NaPr2S2O8F3 (C2/c) was studied in r2SCAN, where its elastic constant (C44) equals 48.6 GPa, its elastic constant (C55) equals 54.2 GPa, its elastic constant (C66) equals 36.2 GPa, its elastic constant (C15) equals -5.3 GPa, its elastic constant (C25) equals 0.9 GPa and its elastic constant (C35) equals 4.3 GPa.
Rh2ScSr4O9 (P321) was studied in r²SCAN shifted to the HSE06 gap, where its calculated onset above band gap equals 0.00 eV, its onset of direct absorption at 10 per μm equals 1.85 eV, its direct absorption at 589 nm equals 2.1 per μm and its efficiency of an ideal solar cell 0.5 μm thick by direct absorption equals 25.7 %.
Hf2MgP3 (P-3m1) was studied in r2SCAN, where its quadrupole coupling size (Hf) equals 162 MHz and its highest NQR line (Hf) equals 34.6 MHz.
Within r²SCAN+rVV10, C5H14AsF3O2P2 (P-1) is found to have an electrons per atom (filled shells, C 2p) of 3.6, a band centre from the valence band top (filled shells, C 2p) of -4.10 eV, an electrons per atom (filled shells, H 1s) of 0.6, a band centre from the valence band top (filled shells, H 1s) of -4.48 eV, an electrons per atom (filled shells, As 4s) of 1.6 and a band centre from the valence band top (filled shells, As 4s) of -6.55 eV.
Within r2SCAN, AuNb4 (Fmmm) is found to have a colour CIELAB (L*) of 81, a colour CIELAB (a*) of 3, a colour CIELAB (b*) of 2 and a colour CIELAB (C*) of 4.
Within r2SCAN, Ir5La2B4 (Fmmm) is found to have a plasma frequency of 2.84 eV, a rms Fermi velocity of 4.08 ×10⁵ m/s, a resistivity times mean free path of 26.6 ×10⁻¹⁶ Ω m², a lowest plasma frequency of 1.74 eV, a highest plasma frequency of 4.01 eV and a resistivity times mean free path along best axis of 15.0 ×10⁻¹⁶ Ω m².
TlAu2Li5 (I4/mmm) was studied in r2SCAN, where its plasma frequency equals 6.23 eV, its rms Fermi velocity equals 8.97 ×10⁵ m/s, its resistivity times mean free path equals 12.0 ×10⁻¹⁶ Ω m², its lowest plasma frequency equals 5.53 eV, its highest plasma frequency equals 6.55 eV and its resistivity times mean free path along best axis equals 11.2 ×10⁻¹⁶ Ω m².
Na2NpO2Br4 (C2/m) was studied in r²SCAN+rVV10, where its mean electron mass equals 39.00 electron masses.
Within r²SCAN+U+rVV10, CrRb3Cl6 (R-3c) is found to have a volume of 30.6 Å³ per atom.
AuSb2 (gold diantimonide) (P-3m1) was studied in r²SCAN+rVV10, where its mean Bader charge (Au) equals -0.65 e and its mean Bader charge (Sb) equals 0.33 e.
Within r²SCAN+rVV10, Th4GeAsTe2 (P2/m) is found to have a band centre from the Fermi level (filled shells, Te 5s) of -12.49 eV, an electrons per atom (filled shells, Te 5p) of 4.3 and a band centre from the Fermi level (filled shells, Te 5p) of -4.28 eV.
Within r2SCAN, AgYSrS3 (P2_1/m) is found to have an elastic constant (C46) of 2.9 GPa.
Y3Rh4B4C3 (I4/mmm) was studied in r2SCAN, where its interband ε2 (3 eV) equals 13 and its interband ε2 (5 eV) equals 6.0.
Within r²SCAN+rVV10, BHSe (C2/m) is found to have a nearest neighbours (B–H) of 1.19 Å and a nearest neighbours (B–Se) of 2.08 Å.
Within r²SCAN+rVV10, BiSnY2 (Cmcm) is found to have an energy of formation of -0.99 eV per atom.
Within r2SCAN, BaTa2O6 (barium metatantalate) (P4/mmm) is found to have an electrons per atom (filled shells, Ba 5p) of 5.9, a band centre from the valence band top (filled shells, Ba 5p) of -9.84 eV, an electrons per atom (filled shells, Ta 5d) of 2.3, a band centre from the valence band top (filled shells, Ta 5d) of -3.69 eV, an electrons per atom (filled shells, O 2p) of 5.0 and a band centre from the valence band top (filled shells, O 2p) of -2.28 eV.
Ca2BN (C2/m) was studied in r²SCAN+rVV10, where its nearest neighbours (B–N) equals 1.39 Å and its nearest neighbours (Ca–N) equals 2.35 Å.
Within r²SCAN+rVV10, PdY2Te (R3m) is found to have a volume of 27.0 Å³ per atom.
Within r²SCAN+rVV10, SnMgSb (Cm) is found to have a mean Bader charge (Mg) of 1.53 e, a mean Bader charge (Sn) of 0.11 e and a mean Bader charge (Sb) of -1.65 e.
Within r2SCAN, Ga3InZn4Ca2 (P-4m2) is found to have a mean Bader charge (Ca) of 1.40 e, a mean Bader charge (Zn) of -0.30 e, a mean Bader charge (In) of -0.12 e and a mean Bader charge (Ga) of -0.49 e.
Sc2MgIr2 (Immm) was studied in r2SCAN, where its shear modulus equals 27.3 GPa, its Young's modulus equals 76.5 GPa, its Poisson ratio equals 0.40, its density equals 9.08 g/cm³, its hydrostatic bulk modulus equals 126 GPa and its universal anisotropy index equals 8.0.
NpLa2Rb3S6 (C2/m) was studied in HSE06, where its calculated least direct gap equals 2.15 eV.
Within r2SCAN, IrCoCrW (Pmmm) is found to have a net moment of 0.24 μB per atom.
Within r²SCAN+rVV10 shifted to the HSE06 gap, CsK3Tl2Br6 (C2/m) is found to have a refractive index at 589 nm (at 48° from c) of 1.84, a refractive index at 589 nm (along b) of 1.84 and a refractive index at 589 nm (at 34° from a) of 1.86.